DFT results

crystal	space group	method	remark	ΔH_mix relative to MgZn3S2Te2 (Pm) and MgZn3S2Se2 (Pm) [meV/atom]
ordered Mg0.25Zn0.75S0.5Te0.25Se0.25	No. 6	hybrid DFT (HSE06)	doubtful: it includes the strain energy of another functional's geometry	-9.739